Q: What does HSE give for the Se_O defect in baddeleyite-type hafnium(IV) oxide (3-coordinated O site, charge-neutral, Se off-centre)?
A: The d(Se–Hf) for the nearest Hf atom among the neighbours of Se and of its original site is 2.44 Å, the stretching constant k(Se–Hf) for the nearest Hf among atoms neighboring Se or its starting site is 13.3 eV/Å², the distance r(Se–Hf) to the 2nd nearest of the Hf atoms adjacent to Se or to its site before relaxation is 2.45 Å, the spring constant for stretching between selenium and the 2nd closest hafnium atom adjacent to it or to its initial position is 12.0 eV/Å², the Se–Hf distance for the 3rd nearest Hf atom among the neighbors of Se and of its initial site is 2.65 Å and the stretching constant k(Se–Hf) for the 3rd nearest Hf among atoms neighboring Se or its starting site is 5.0 eV/Å².